- amorphous InGaZnO4 (cooled at 3 K/ps), In atom (with a share of the trapped electrons; neighbours O at 2.10, 2.25, 2.42 and 2.45 Å; nearest metal Ga at 2.66 Å; 3.48 Å from the defect) at interstitial H (charge -1; as a hydroxyl; nearest metals Ga at 2.4 Å, Zn at 2.5 Å, Zn at 2.9 Å, Zn at 2.9 Å and Ga at 3.1 Å): LAK on r²SCAN geometries (remark: such values missed their lab check, which had only other elements; a learned potential made the glass; metals trap two of the electrons, and in HSE06 such forms are almost never as stable as charge +1) ¹¹⁵In C_Q -355 MHz, EFG asymmetry parameter η 0.71